[r2SCAN+rVV10] amorphous Si₃N₄ with surface densities of 4.3 NH₂ and 4.3 NH per nm², bis(acetylacetonato)dioxomolybdenum adsorbed on a full inhibitor layer of acetylacetone (enol) (bound by Hacac + NH2* → C5H7O2* + NH3; 3.4 per nm²), less one molecule per cell,, in-plane cell area 1.16 nm² (remark: crowded by its periodic images; one patch of a glass that a learned potential made; the slab has a lower form): minimum interatomic distance between O of the adsorbed molecule and H of the substrate surface = 2.24 Å, Mo height of the precursor above the pristine layer's top heavy atom = 0.7 Å, net Bader charge of the adsorbed molecule = -0.01 e
[r2SCAN ΔSCF] a-InGaZnO₄ (cooling rate 270 K/ps), Zn atom (neighbours O at 1.97, 2.01, 2.06 and 2.08 Å; nearest metal Ga at 2.84 Å; 2.54 Å from the defect) at an O vacancy (charge +2; the missing O was bonded to 2 In and 2 Zn; nearest metals In at 2.4 Å, Zn at 2.4 Å, In at 2.4 Å, Zn at 2.5 Å and Zn at 3.2 Å) (remark: not checked against measurements; a learned potential made the glass; without the cell's charged background, about 0.2 eV higher per unit of positive charge): Zn 2p BE shift vs. mean Zn BE of the defect-free film = 0.77 eV
[HISS] α-quartz SiO2 (space group P3221), interstitial K, net spin 1 μB at charge 0 and 0 μB at charge -1, in a metastable form at charge 0 (remark: one charge is never the lowest (negative U); such values missed their lab check): Franck–Condon shift dFC in charge state 0, from the geometry of charge state -1 = 2.76 eV, Huang–Rhys factor in charge state 0, starting from the geometry of charge state -1 = 110, accepting-mode phonon energy ħΩ for charge state 0, along the 0/-1 configuration coordinate = 23 meV, Franck–Condon shift dFC in charge state -1, from the geometry of charge state 0 = 2.06 eV, Huang–Rhys factor in charge state -1, starting from the geometry of charge state 0 = 64, accepting-mode phonon energy ħΩ for charge state -1, along the 0/-1 configuration coordinate = 28 meV
[rev-vdW-DF2//r2SCAN+rVV10] pristine Ru(0001), reaction Si(nPr)(OMe)3 → Si(nPr)(OMe)2* + OMe* (Si(nPr)(OMe)3 = trimethoxy(propyl)silane), in-plane cell area 1.01 nm² (remark: not checked against measurements): reaction energy before product desorption, relative to the separated reactants, with the surface annealed = -1.93 eV
[PBEsol ΔSCF on r2SCAN+rVV10 geometries] bare α-Al₂O₃ (0001) substrate, O atom (bonded to C, and to Al of the surface) of intact adsorbed CF3COOH, θ = 0.73 nm⁻² (remark: not checked against measurements; at best metastable, as a reacted form is lower; a bond of the surface opens): O 1s core-electron binding energy shift (ΔCEBE) relative to O bound to C in an isolated CF₃COOH molecule = -2.86 eV
[r2SCAN ΔSCF] Si, Sb_Si-Clᵢ pair, charge 0, atom: Sb with 6 Si at 2.53 to 3.04 Å and 1 Cl at 2.69 Å, part of the defect (remark: such values missed their lab check, which had only other elements; one k-point can split like atoms by about 0.3 eV): Sb 3d core-level binding energy shift relative to substitutional Sb on the Si site in charge state +1 = -1.13 eV, Sb 3d initial-state CLS vs. Sb_Si (q = +1) = -0.91 eV, final-state screening term in ΔEB(Sb 3d) relative to Sb_Si(q = +1) = -0.22 eV
[r2SCAN on HSE06 geometries] m-HfO₂, W_Hf, charge -1, spin 3/2, about C1 symmetry, nucleus: W with 7 O at 2.03 to 2.72 Å, part of the defect and with the most spin: integrated spin magnetization in the atom's Voronoi volume = 2.200 electrons
[GGA-PBEsol] Mo (space group Im-3m), Cr on Mo's site at the 1/2⟨111⟩ edge dislocation, Burgers vector 1/2⟨111⟩, line along ⟨112⟩, glide plane (110), one defect per 7.7 Å of line (remark: the same calculation in r2SCAN missed its lab check in other metals): dislocation binding energy Eb (Eb > 0 means attraction) = 0.72 eV